DFT results

* Hf5RhSb2 (I4/mcm), (101) surface, 7.3 Å film: r²SCAN DOS within ~0.2 eV of EF 0.877 states/eV per atom
* Sc3Cu4Sn2 (P31m), Fe substituting for Cu (9-fold site), 1 in 12: PBEsol substitutional energy 1.06 eV